Calculated properties

Compound & Space group & Case & Method & Remark & Result \\
\hline
amorphous indium-gallium oxide (1:1 In:Ga) & - & In atom (bonded to 4 O and 1 H; to 5 O without the defect; 1.84 Å from the defect) at an O vacancy holding one H (charge +1; as H on metal; the missing O was bonded to 1 In and 2 Ga; nearest metals Ga at 1.6 Å, In at 2.1 Å, Ga at 2.1 Å, In at 3.5 Å and Ga at 3.7 Å) & LAK on r²SCAN geometries & such values missed their lab check, which had only other elements; a learned potential made the glass & ¹¹⁵In quadrupole coupling C_Q (eQV_zz/h) 244 MHz \\
reaction Ni(iPr-amd)2(g) + Al(C2H5)3(g) → NiAl(s) + 2 CH3CH(CH3)NC(CH3)NC(CH3)CH3(g) + 3 C2H4(g) + 5/2 H2(g) & - & iPr-amd: N,N'-diisopropylacetamidinate & rev-vdW-DF2 & this method missed its lab check, putting depositions too far uphill & electronic contribution to the reaction energy 2.13 eV; Gibbs free energy change at 200 °C for gaseous reactants and products each at 1 bar -2.42 eV; Gibbs free energy change at 300 °C for gaseous reactants and products each at 1 bar -3.22 eV; Gibbs free energy change at 400 °C for gaseous reactants and products each at 1 bar -4.00 eV \\
NH$_{2}$/H-terminated Si(100)-(2×1) (one of each per dimer, all NH$_{2}$ on the same side of the dimer row) & - & band of the symmetric Si-C stretch of CH3 bonded to Si (one mode per cell) at the reacting site after the step N-H* + SiMe3(NMe2) → N-SiMe3* + HNMe2, 1.2 nm² per periodic cell & rev-vdW-DF2 & the product may have lower forms & ω$_{harm}$ 577 cm⁻¹ \\
HfSiO4 & I41/amd & Si on Hf's site next to Y on Hf's site, charge 0, spin 1/2, about Cs symmetry, nucleus: Hf with 8 O at 2.08 to 2.29 Å, 4.13 Å from the atom with the most spin & hybrid DFT (HSE06) & a lower, rearranged state exists; the isotropic part lacks core polarization & smallest-magnitude principal value of the ¹⁷⁷Hf hyperfine tensor -1.27 MHz; principal component of A(¹⁷⁷Hf) with the second-largest magnitude -1.67 MHz; largest-magnitude principal value of the ¹⁷⁷Hf hyperfine tensor -1.78 MHz \\
Si-O bond-breaking step in wet etching of low-k OSG (modeled by the Si(CH$_{3}$)$_{2}$(OH)-OSiH$_{3}$ cluster) by H$_{3}$PO$_{4}$ plus H$_{3}$O⁺ in water & - & adduct-free direct pathway, 1 M etchant as a preformed complex, 3 added explicit waters & ωB97M-V/SMD//B3LYP-D4 & this method missed its lab check & gas-phase electronic energy component of the Gibbs free energy of activation at 25 °C -16.5 kJ/mol; ΔΔG‡_solv (continuum model, 25 °C) 34.4 kJ/mol; ΔZPVE term in ΔG‡ (25 °C) 9.8 kJ/mol; ΔH$_{therm}$ contribution to ΔG‡(25 °C) -3.0 kJ/mol; -TΔS term in the Gibbs free energy barrier at 25 °C 63.3 kJ/mol \\
zinc-blende Si$_{0.5}$Ge$_{0.5}$ & - & Cr$_\text{Si}$, an ordered alloy, charge 0, spin 1, about Td symmetry, nucleus: Si with 4 Ge at 2.40 Å, 5.53 Å from the atom with the most spin, mean of 6 alike & DD-PBE0 on HSE06 geometries & may be spin-contaminated; the isotropic part lacks core polarization & ²⁹Si a$_{iso}$ -0.27 MHz; axial component b of the ²⁹Si hyperfine tensor (A∥ = a + 2b) -0.15 MHz \\
amorphous Ta$_{2}$O$_{5}$ surface with OH at an areal density of 4.7 nm⁻² & - & Cl atom (in Cl3Ta; bonded to Ta; accepting an H bond from O; one of 3 alike) of the adsorbed product of the step O-H* + O-TaCl4* → (O)2TaCl3* + HCl (earlier: TaCl5 binds at O-H and loses Cl as HCl), surface concentration Γ = 0.79 nm⁻² & HSE06 ΔSCF on r²SCAN+rVV10 geometries & its lab check passed, but had no case like this; one small patch, and a learned potential made the glass; the surface is metastable, as it has a lower form; the product may have lower forms & BE(Cl 2p3/2) relative to E$_{vac}$ of the surface prior to adsorption (single-line experimental calibration) 202.60 eV \\
HBr on β-Si$_{3}$N$_{4}$(0001) with 6.0 Si-H and 6.0 NH per nm² & - & intact molecule, surface coverage 0.67 nm^-2 & ωB97M-V//r²SCAN+rVV10 & not checked against measurements; at best metastable, as a reacted form is lower in r2SCAN+rVV10 & adsorbate binding energy E$_{b}$ (more negative = stronger binding) -0.25 eV \\
CH$_{2}$ adsorbed on Ru(0001) precovered with 1.3 hfac per nm² & - & 1.59 nm² cell, hfac: hexafluoroacetylacetonate & rev-vdW-DF2 & this method missed its lab check on clean surfaces; the clean surface's cell may differ in width & change in adsorption energy relative to the clean surface (positive = weaker binding) -0.05 eV \\
adsorbate-free Rh(111) & - & band of the up-and-down vibration of H bonded to three Rh (one mode per cell) at the reacting site before the step OMe* + H* → MeOH (earlier: MeOH dissociates at a bond to H), 1.0 nm² per periodic cell & DFT (PBEsol) & not checked against measurements & IR intensity per cell from the dynamic dipole normal to the surface 0.2 km/mol \\
adsorbate-free Ta(110) & - & C atom (in C5MoO5; bonded to O and Mo, and to 3 Ta of the surface; one of 3 alike) of the adsorbed product of the step Mo(CO)6 → Mo(CO)5* + CO*, surface concentration Γ = 0.81 nm⁻² & r²SCAN+rVV10 & the product may have lower forms & carbon–oxygen bond length 1.40 Å; carbon–molybdenum bond length 2.29 Å; shortest C(adsorbate)–Ta(surface) bond length 2.09 Å; C-Ta bond length to surface (max) 2.34 Å; Δz above the uppermost heavy atom of the adsorbate-free surface 1.4 Å \\
aqueous-phase reaction of HF plus H$_{3}$PO$_{4}$ with the low-k SiCOH model cluster Si(CH$_{3}$)$_{2}$(OH)–OSi(OH)$_{3}$ that breaks the Si–O bond & - & associative mechanism, 3 additional explicit waters, preformed etchant complex at 1 mol/L & r²SCAN-D4/SMD//B3LYP-D4 & this method missed its lab check & G(reactant complex) − G(separated reactants) at 25 °C 1.0 kJ/mol; Gibbs free energy of the first transition state (Si-F bond formation and 3 H transfers) relative to the separated reactants at 25 °C 71.3 kJ/mol; G$_{rel}$ of the 1st intermediate (adduct, T = 25 °C, referenced to separated reactants) 47.8 kJ/mol; second-intermediate free energy referenced to the free reactants (adduct, 25 °C) 62.8 kJ/mol; Gibbs free energy of the product complex relative to the separated reactants at 25 °C -8.9 kJ/mol \\
the gas-phase abstraction Al(C2H5)3 + Cl → Al(CH3CH)(C2H5)2 + HCl & - & - & ωB97X-D3(BJ) & - & reaction entropy change ΔS at 298 K and a pressure of 1 bar 31.6 J/(mol K); zero-point energy difference (products minus reactants) -14.9 kJ/mol \\
the gas-phase ligand exchange SnHCl3 + SiH4 → SnH2Cl2 + SiH3Cl & - & - & ωB97X-D3(BJ) & - & reaction entropy change ΔS at 298 K and a pressure of 1 bar 16.7 J/(mol K); zero-point energy difference (products minus reactants) 2.0 kJ/mol \\
ZrSi2 & Cmcm & Cl migration by the interstitial mechanism, at rest Cl takes a site of Si and pushes that atom out, at the highest saddle for diffusion within the (010) plane, Cl next to 2 Zr and 8 Si, host Si displaced off the lattice sites & DFT (r2SCAN) & - & q$_{Bader}$(Cl) -0.80 e; Bader atomic volume of chlorine 19.1 Å3 \\
individual Co adatom at the Ag(111) B-step with triangular microfacets & - & - & transition-state theory on PBEsol with r²SCAN+rVV10's prefactor & the same calculation in r2SCAN+rVV10 missed its lab check on barriers & Γ$_{edge}$ per path for hops along the step foot at 25 °C 3.5e+06 s⁻¹; Γ$_{edge}$ per path for hops along the step foot at 100 °C 5.1e+07 s⁻¹; Γ$_{edge}$ per path for hops along the step foot at 250 °C 1.1e+09 s⁻¹; Γ$_{edge}$ per path for hops along the step foot at 400 °C 6.1e+09 s⁻¹ \\
isolated Zr adatom on clean anatase TiO$_{2}$(101) & - & - & r²SCAN+rVV10 & the adatom is metastable, as it's lower once it enters or rearranges the surface & shortest interatomic distance to O at the equilibrium adsorption site (lowest in energy) 2.01 Å; height above the topmost atom of the clean surface at the most stable adsorption site 0.60 Å; Bader charge in the most favourable adsorption site 2.00 e; adatom local spin magnetic moment, magnitude, by Hirshfeld analysis at the energetically most favorable site 0.82 μ_B \\
wurtzite ZnO & P6$_{3}$mc, no. 186 & Li$_\text{i}$–Li$_\text{Zn}$ complex, charge 0, Cs symmetry, local vibrational mode: the highest of 8, shared by the defect's Li and Li & PBEsol at r²SCAN's lattice & its lab check passed, but had no case like this; the structure may be metastable in r2SCAN & harmonic vibrational wavenumber 687 cm⁻¹ \\
ordered Mg$_{0.75}$Cd$_{0.25}$Te & P$\bar{4}$3m, no. 215 & Ta$_\text{i}$, ordered alloy, chemical potentials referenced to the elemental phases & rev-vdW-DF2 with HSE06 band edges & a lower state may be missing; not checked against measurements & midgap formation energy 4.04 eV; defect charge state q (E$_{F}$ at midgap) 2 e \\
P & Cmce, no. 64 & A17 structure with a shortest and b longest, pulled along [010], remaining stresses zero & rev-vdW-DF2 & the same calculation in r2SCAN+rVV10 missed its lab check; in r2SCAN+rVV10 an instability sets in before the peak & ideal tensile strength (ITS, first local maximum in true stress) 2.49 GPa \\
Si impurity at the fcc-Cu Σ13(510)[001] STGB & - & area per solute atom of 0.98 nm² & DFT (PBEsol) & only its sign in r2SCAN was checked against measurements & Rice-Wang change in cleavage work per impurity atom (negative when embrittling), impurity at its minimum-energy site on either cleaved surface -0.04 eV \\
antipolar orthorhombic (Pbca) ZrO2 with Sc on 3.12% of the cation sites and H on 1.56% of the anion sites & - & stress-free, one quasi-random Zr31ScO63H cell & DFT (r2SCAN) & not checked against measurements & energy difference from the polar Pca2_1 phase, E − E(Pca2_1) -8.8 meV per formula unit \\
aqueous [Ru(C6H4O2)2(OH)(H2O)]²⁻ & - & octahedral, doublet, ligand bound by 4 phenolic O; ligand, in any protonation state: catecholate & B3LYP-D4/C-PCM with no outer waters & - & shortest bond length from Ru to the ligand's phenolic O 2.044 Å; longest bond length from Ru to the ligand's phenolic O 2.064 Å; Ru–OH bond length 1.988 Å; r(Ru–O$_{water}$) 2.186 Å \\
(0001)-oriented hexagonal La$_{2}$O$_{3}$ with a hydroxylated surface carrying 10.0 OH sites per nm² & - & Cl atom (bonded to Mo, and to La of the surface; accepting 2 H bonds from O) of intact adsorbed MoO2Cl2, surface concentration Γ = 0.83 nm⁻² & r²SCAN+rVV10 & one of several forms of this termination; the surface is metastable, as it has a lower form; partly dissociated, with a bond stretched by over 18%; a bond of the surface opens & chlorine–molybdenum bond length 2.68 Å; Cl–La(surf) bond length 3.11 Å; d$_{min}$(H···A) for H-bonds accepted from O 2.18 Å; Δz above the uppermost heavy atom of the adsorbate-free surface 1.3 Å \\
the gas-phase ion-pair formation e⁻ + V(vinyl)4 → V(vinyl)3⁺ (rearranged) + C2H3⁻ + e⁻ & - & - & B2GP-PLYP-D3(BJ)//ωB97X-D3(BJ) & not checked against measurements & 0 K thermochemical threshold energy 8.05 eV \\
phosphosilicate glass (P/Si molar ratio 0.125, simulated as Si$_{32}$P$_{4}$O$_{74}$) & - & reaction P=O + H2 → P(H)-OH of one molecule with one P=O bond, attack on P with 4 O ligands, at one double bond of length 1.45 Å selected for a low TS, its O attached to 1 P & transition-state theory on r²SCAN+rVV10 & not checked against measurements; the glass is a bond-switching model; other bonds change too; the highest of 2 saddles; a higher saddle may lie on the way; no tunnelling or back reaction & log10(A/s⁻¹) at 25 °C (ZPE term included in A) 11.3; intrinsic rate constant at 400 °C with the molecule in place at the bond (log10 of the value in s⁻¹) 0.1; log10 of the reaction rate per bond in s⁻¹ at 400 °C, in equilibrium with the gas at 1 bar -7.2; log10(A/s⁻¹) at 400 °C (ZPE term included in A) 11.4; intrinsic rate constant at 900 °C with the molecule in place at the bond (log10 of the value in s⁻¹) 4.8; log10 of the reaction rate per bond in s⁻¹ at 900 °C, in equilibrium with the gas at 1 bar -1.6 \\
a shorted capacitor of polar (Pca21) Hf0.5Zr0.5O2 (001) between Ta-ended TaN(111) electrodes & - & 8 cation planes thick, ordered alloy, rock-salt TaN strained to fit the film, abrupt single-domain model, polarization counted from cubic fluorite, with 1/2 O removed and 1/2 N added for each outermost cation at its top interface & TASK on r²SCAN+rVV10 geometries & not checked against measurements; an electrode reconstructed; a band edge is near the Fermi level in r2SCAN+rVV10, so carriers may spill into the film; electrons in the film probably pin an interface's barrier; such voltages were far off in lab checks, mostly with the wrong sign & built-in potential at zero displacement field (top minus bottom electron barrier) -0.85 V \\
ZB GaAs & - & Fe$_\text{i}$, charge +1, spin 3/2, about C3v symmetry, nucleus: Ga with 4 As at 2.45 to 2.47 Å, 4.75 Å from the atom with the most spin, mean of 3 alike & hybrid DFT (HSE06) & the isotropic part lacks core polarization & isotropic hyperfine parameter a(⁶⁹Ga) 9.30 MHz; axial hyperfine coupling constant b of ⁶⁹Ga (with A∥ = a + 2b) 0.73 MHz \\
pristine (0001) facet of α-phase Al$_{2}$O$_{3}$ & - & Si atom (in Cl2Si; bonded to 2 Cl, and to 3 O of the surface) of the adsorbed product of the step SiCl3* → SiCl2* + Cl* (earlier: Si2Cl6 dissociates at its bond to SiCl3; SiCl3 = trichlorosilyl), surface concentration Γ = 0.73 nm⁻² & r²SCAN ΔSCF on r²SCAN+rVV10 geometries & not checked against measurements; the product may have lower forms & initial-state Si 2p3/2 binding energy shift with respect to Si bound to 3 Cl and another Si in gaseous Si$_{2}$Cl$_{6}$ 0.53 eV \\
α-cristobalite SiO2(101) with 4.9 single silanols per nm² & - & Ga atom (bonded to 3 Cl, and to O of the surface) of intact adsorbed Ga2Cl6, coverage 0.61 per nm² & r²SCAN on r²SCAN+rVV10 geometries & partly dissociated, with a bond stretched by over 18% & initial-state Bader charge of Ga (no core hole) 1.67 e; Ga Bader charge (core-hole state, incl. hole charge) 1.98 e; Bader electron gain ΔN of the adsorbate in response to core ionization (overestimates the transferred charge) 0.12 \\
CuI/θ-CuAl$_{2}$(001) (Al termination, CH$_{3}$ precoverage 6.8 nm⁻²) & - & slab cell with a surface area of 1.46 nm² & optB88-vdW//rev-vdW-DF2 & the same calculation in rev-vdW-DF2 missed its lab check on clean surfaces; the surface itself rearranges; the layer rearranges into a higher form than its reference, and a lower one may exist & adsorption energy ΔE$_{ads}$ (exothermic negative) -2.86 eV; change in adsorption energy relative to the clean surface (positive = weaker binding) 0.32 eV \\
h-BN & P63/mmc & B on N's site next to B on N's site, at the measured lattice, charge +1, spin 1/2, about Cs symmetry, nucleus: B with 3 N at 1.40 to 1.43 Å, 3.83 Å from the atom with the most spin & DD-PBE0 on HSE06 geometries & - & ¹¹B isotropic HFCC -3.64 MHz; ¹¹B anisotropic hyperfine constant b (A∥ = a + 2b) 0.63 MHz; C$_{Q}$(¹¹B) 3.93 MHz; net spin within the atom's Voronoi cell 0.000 electrons \\